freestanding (101)-oriented Hf0.5Zr0.5O2 thin film 8 cation layers thick, cut from the ferroelectric orthorhombic Pca2_1 phase, polar axis c, Hf and Zr in alternate planes, in-plane lattice relaxed, with areas as cut, bare, faces named by its polarization as cut
functional: r²SCAN+rVV10
remark: not checked against measurements; the film left that phase as it relaxed, and what it became depends on the search
average bond length in cation layer 1 from the positive polar surface: 2.071 Å
average bond length in cation layer 2 from the positive polar surface: 2.131 Å
average bond length in cation layer 3 from the positive polar surface: 2.137 Å
average bond length in cation layer 4 from the positive polar surface: 2.133 Å
average bond length in cation layer 5 from the positive polar surface: 2.133 Å
average bond length in cation layer 6 from the positive polar surface: 2.137 Å

vapor-phase SiCl2(OH2) splitting into neutral SiCl2 and H2O fragments
functional: ωB97M-V//ωB97X-D3(BJ)
remark: not checked against measurements
bond cleavage energy at 0 K: 0.47 eV

amorphous oxide with a metal composition of In:Ga:Zn = 5:1:6, O atom (bonded to 1 In and 3 Zn; to 2 In and 2 Zn without the defect; 3.96 Å from the defect) at an O vacancy holding two H (charge 0; as two H on metals; the missing O was bonded to 2 In and 1 Ga; nearest metals Ga at 1.8 Å, In at 2.1 Å, Zn at 3.0 Å, In at 3.2 Å and Zn at 3.4 Å)
functional: LAK on r²SCAN geometries
remark: such values missed their lab check; a learned potential made the glass; includes a lasting rearrangement of the glass
nuclear quadrupole coupling constant C_Q of ¹⁷O: 1.49 MHz

amorphous oxide with a metal composition of In:Ga:Zn = 1:2:1, Ga atom (bonded to 4 O; 3.42 Å from the defect) at interstitial H (charge +1; as a hydroxyl; nearest metals In at 2.7 Å, Ga at 2.9 Å, In at 2.9 Å, Ga at 3.2 Å and Ga at 3.3 Å)
functional: HSE06 on r²SCAN geometries
remark: such values missed their lab check; a learned potential made the glass; includes a lasting rearrangement of the glass
⁷¹Ga quadrupolar coupling constant C_Q: 9.9 MHz

clean (001)-oriented C54 TiSi2 surface, Si atom (bonded to 2 H and 2 Cl, and to Ti and 2 Si of the surface) of intact adsorbed SiH2Cl2, coverage 0.64 per nm²
functional: r²SCAN+rVV10
remark: the thin slab distorts; the surface is metastable, as it has a lower form; at best metastable, as a reacted form is lower
shortest Si-H bond distance: 1.66 Å
distance from Si to its farthest bonded H neighbor: 1.70 Å
bond distance R(Si–Cl): 2.11 Å
r(Si_ads–Ti_surf): 2.57 Å
Si–Si_surf bond length: 2.58 Å
perpendicular height above the outermost heavy atom of the adsorbate-free substrate: 1.9 Å

α-cristobalite SiO2(101) slab with single (Q3) silanols at a coverage of 4.9 nm⁻², N atom (in C3H10N, which has no bond to the surface; bonded to 2 H and 2 C; donating 2 H bonds to O) of reacted HNEtMe (turned into C3H10N (with H from the slab, with no bond to the surface)), coverage 0.61 per nm²
functional: PBEsol ΔSCF on r²SCAN+rVV10 geometries
remark: its lab check passed, but had no case like this; other products may be lower
N 1s binding energy (referenced to the vacuum level of the adsorbate-free surface, calibrated to one measured line): 406.84 eV

reaction RhCl(PF3)2(g) + O2(g) → Rh(s) + 2 POF3(g) + 1/2 Cl2(g)
functional: ωB97M(2) with measured sublimation enthalpies
remark: the same calculation in ωB97M-V missed its lab check
ΔH_298K for the reaction: -5.13 eV

appearance of O⁺ from gaseous MnO2Cl under electron impact (co-products: MnOCl + 2 e⁻)
functional: ωB97M-V//ωB97X-D3(BJ)
remark: not checked against measurements; unsure, as CCSD(T) disagrees; a ground state's spin is unsure; spin-contaminated
0 K thermochemical threshold energy: 16.90 eV